Calculated properties

MgZn3Sn2Si2N8 (space group C2)
functional: vdW-DF2
remark: doubtful: it includes the strain energy of another functional's geometry
formation energy referenced to the I-4 phases of Mg2SnSiN4 and Zn2SnSiN4: -2.696 meV atom⁻¹